Simulation summary

Crystal, Space group, Case, Theory, Tensile stress (true) at 1% extension [GPa], Tensile stress (true) at 2.5% extension [GPa], Tensile stress (true) at 5% extension [GPa], Tensile stress (true) at 6.2% extension [GPa], Tensile stress (true) at 6.8% extension [GPa], Tensile stress (true) at 7.5% extension [GPa]
copper, #225, "ordered Nb-for-Cu substitution (1 per 16 Cu sites), neutral Im-3m Cu15Nb cell, [110] uniaxial tensile loading, all other stresses relaxed to zero", RPBE, 1.00, 2.17, 3.29, 3.58, 3.67, 3.59